Computed values

We ran GGA-PBEsol on C36 NbCo2 (uniaxial [1-100] strain of +2.4%, laterally clamped) and found that its near-Fermi-level density of states (DOS, window half-width ≈ 0.4 eV) is 1.538 states/eV per atom, its E_strain is 8.796 meV/atom and its σ_uniaxial (tensile > 0) is 9.655 GPa.
We ran GGA-PBEsol on Rh2Co4CuAl7 (Amm2) (+5.4% [100]/[010] shear strain) and found that its near-Fermi-level density of states (DOS, window half-width ≈ 0.4 eV) is 0.443 states/eV per atom and its E_strain is 14.81 meV/atom.